delafossite TaCuN2 / r2SCAN + spin-orbit coupling / spin-splitting energy ΔE (VB): 0.00 meV / VB spin-splitting coefficient α: 0.00 eV Å / conduction-band spin splitting: 0.00 meV / spin-splitting coefficient α for conduction electrons: 0.00 eV Å
HfCrN2 in I4_1/amd, no. 141 / DFT (r2SCAN) / Cr magnetic moment: 2.61 Bohr magnetons / Hf magnetic moment: -0.07 Bohr magnetons
In4Pt2Gd5 in Pbam, no. 55 / DFT (r2SCAN) / average Bader volume per Gd atom: 19.4 Å³ / average Bader volume per Pt atom: 27.6 Å³ / average Bader volume per In atom: 30.3 Å³
InLaGe in P3m1, no. 156 / DFT (r2SCAN) / ε2^inter(3 eV): 19 / ε2^inter(5 eV): 8.1
ZnRh2La2 in P4/mbm, no. 127 / DFT (r2SCAN) / ε2^inter(0.5 eV): 81 / ε2^inter(0.75 eV): 44 / ε2^inter(1 eV): 33 / ε2^inter(1.25 eV): 33 / ε2^inter(1.5 eV): 32 / ε2^inter(2 eV): 23
Ca2OSe in P4/nmm, no. 129 / DFT (r2SCAN) / energy above the convex hull: 74 meV/atom / cohesive energy: 5.08 eV/atom / volumetric mass density: 3.53 g/cc
CoMoP in P2_1/m, no. 11 / DFT (r2SCAN) / nearest-neighbour bond length d(Co–P): 2.16 Å / nearest-neighbour bond length d(Mo–P): 2.32 Å
Sn4Mg4Ca3 in Immm, no. 71 / DFT (r2SCAN) / formation energy from the elements: -0.56 eV/atom
SnCdAg2S4 in Pmn2_1, no. 31 / r2SCAN+rVV10 shifted to the HSE06 gap / refractive index at 589 nm for light polarized along a: 2.53 / n (E ∥ b, λ = 589 nm): 2.74 / n (E ∥ c, λ = 589 nm): 2.73
Pd5Sc6Sb in Cmmm, no. 65 / DFT (r2SCAN) / ⟨q_Bader⟩(Sc): 1.58 e / ⟨q_Bader⟩(Pd): -1.59 e / ⟨q_Bader⟩(Sb): -1.48 e
TcCs2F7 in C2/c, no. 15 / DFT (r2SCAN) / nearest-neighbour bond length d(Tc–F): 1.92 Å / nearest-neighbour bond length d(Cs–F): 2.90 Å
CaB9N in R-3m, no. 166 / DFT (r2SCAN) / electron density-of-states effective mass: 1.4 m_e / Nc at 300 K: 4e+19 cm⁻³ / energy of the next conduction band above the lowest one: 1.78 eV / mh: 0.38 m_e / density of states effective mass of holes: 0.79 m_e / effective density of states at the valence band edge at 300 K: 1.8e+19 cm⁻³
Pt7Ru in Fm-3m, no. 225 / DFT (r2SCAN) / D(EF) with spin-orbit interaction: 1.43 per eV per atom / cohesive energy with SOC: 5.24 eV/atom
CdReF6 in R-3 / DFT (r2SCAN) / average spin moment ms per Re site including the moments it induces: 3 Bohr magnetons
Ra2CoNbO6 in I4/mmm / r2SCAN+U / paramagnetic Curie–Weiss temperature: -79 K
LiCsSbCl6 in P312, no. 149 / r2SCAN+rVV10 shifted to the HSE06 gap / n⊥c (λ = 589 nm): 1.89 / n (E ∥ c, λ = 589 nm): 1.83